DFT results

Q: What does transition-state theory on optB88-vdW//r2SCAN+rVV10 give for the reaction [C4H8O3P]H* + RuO4 → [C4H8O3P]ORuO2(OH)* at a full inhibitor layer of butylphosphonic acid (bound by BuPO3H2 → PC4H10O3* + ½ H2; 5.7 per nm²) on clean (0001) facet of Ru (1.57 nm² surface unit cell, gas-phase pressure of 10 Pa) (remark: not checked against measurements; each molecule is taken to wait as the bound ion; the adsorbed precursor is ionized, so this holds only at about one per cell; the reference layer relaxed to a lower form; with estimated vibrations)?
A: The log₁₀ of the net reaction rate per surface site (s⁻¹) at 150 °C, side reactions ignored is -4.9, the log₁₀ of the net reaction rate per surface site (s⁻¹) at 250 °C, side reactions ignored is -2.8 and the log₁₀ of the net reaction rate per surface site (s⁻¹) at 350 °C, side reactions ignored is -2.3.

Task: estimate the transition-state theory on ωB97M-V//r2SCAN+rVV10 result for the reaction [CHO2]* + Ru(EtCp)2 → EtCp* + [CHO2]Ru(EtCp) (Ru(EtCp)2 = bis(ethylcyclopentadienyl)ruthenium) at a full inhibitor layer of HCOOH (bound by HCOOH + OH* → CHO2* + H2O; 1.4 per nm²) on SiOCH, modeled as methylated amorphous SiO₂ with 2.8 Si-CH₃ and 1.4 OH per nm² (1.45 nm² surface unit cell, gas-phase pressure of 10 Pa) (remark: not checked against measurements; from a constrained structure, not a true saddle; one patch of a glass that a learned potential made; the slab may have a lower form; with estimated vibrations).
Answer: log₁₀ of the net reaction rate per surface site (s⁻¹) at 150 °C, side reactions ignored -35.6, log₁₀ of the net reaction rate per surface site (s⁻¹) at 250 °C, side reactions ignored -29.1 and log₁₀ of the net reaction rate per surface site (s⁻¹) at 350 °C, side reactions ignored -24.6

Q: What does transition-state theory on r2SCAN+rVV10 give for the reaction [C4H12NSi]* + Ru(tmm)(CO)3 → [C4H12NSi]Ru(tmm)(CO)2* + CO (Ru(tmm)(CO)3 = tricarbonyl(trimethylenemethane)ruthenium) at a full inhibitor layer of bis(dimethylamino)dimethylsilane (bound by SiMe2(NMe2)2 + H* → SiC4H12N* + C2H7N; 1.8 per nm²), less one molecule per cell, on amorphous Al₂O₃ film surface with an areal OH density of 7.2/nm² (1.11 nm² surface unit cell, gas-phase pressure of 10 Pa) (remark: not checked against measurements; an unconfirmed saddle; one patch of a glass that a learned potential made; the slab has a lower form; with estimated vibrations)?
A: The log₁₀ of the net reaction rate per surface site (s⁻¹) at 150 °C, side reactions ignored is -15.9, the log₁₀ of the net reaction rate per surface site (s⁻¹) at 250 °C, side reactions ignored is -12.9 and the log₁₀ of the net reaction rate per surface site (s⁻¹) at 350 °C, side reactions ignored is -10.9.

Task: estimate the transition-state theory on HSE06-D3(BJ)//r2SCAN+rVV10 result for the reaction Mo(CO)6 → Mo(CO)5* + CO at a full inhibitor layer of methanesulfonic acid (bound by MeSO3H + NH2* → CH3SO3* + NH3; 3.4 per nm²), less one molecule per cell, on amorphous Si3N4 with 4.3 NH2 and 4.3 NH per nm² (1.16 nm² cell, gas at 10 Pa) (remark: not checked against measurements; its edge-sharing tetrahedra may be unusually reactive; one patch of a glass that a learned potential made; the slab has a lower form; with estimated vibrations).
Answer: log₁₀ of the net reaction rate per surface site (s⁻¹) at 150 °C, side reactions ignored -10.6, log₁₀ of the net reaction rate per surface site (s⁻¹) at 250 °C, side reactions ignored -8.7 and log₁₀ of the net reaction rate per surface site (s⁻¹) at 350 °C, side reactions ignored -7.4

Task: estimate the transition-state theory on optB88-vdW//r2SCAN+rVV10 result for the reaction Mo(NMe2)4 → C8H23MoN4* + H* (by C-H scission; Mo(NMe2)4 = tetrakis(dimethylamido)molybdenum) at a full inhibitor layer of acetylacetone (enol) (bound by Hacac → C5H7O2* + ½ H2; 2.7 per nm²) on clean (110) facet of W (1.48 nm² surface unit cell, gas-phase pressure of 10 Pa) (remark: not checked against measurements; a product has no bond to the surface, and might desorb; assumes that the H is carried off; with estimated vibrations).
Answer: log₁₀ of the net reaction rate per surface site (s⁻¹) at 150 °C, side reactions ignored -17.1, log₁₀ of the net reaction rate per surface site (s⁻¹) at 250 °C, side reactions ignored -15.1 and log₁₀ of the net reaction rate per surface site (s⁻¹) at 350 °C, side reactions ignored -13.6